First-principles data

formula & space group & case & functional & remark & result \\
\hline
Cd$_3$Zn$_2$Se$_4$Te & R3m & Va$_\text{Zn}^{0}$ defect (next to 3 Se and 1 Te), 40-atom cell & HSE06 hybrid DFT & doubtful & computed maximum bandgap in the neighbourhood of the Fermi energy 1.153 eV \\
ZrTe3 & - & neutral Zr-on-Te antisite (next to 4 Zr) in a sheet, 32-atom cell, Te-rich & DFT-LDA & doubtful: it includes the strain energy of another functional's geometry & ΔE$_f$ 4.5 eV \\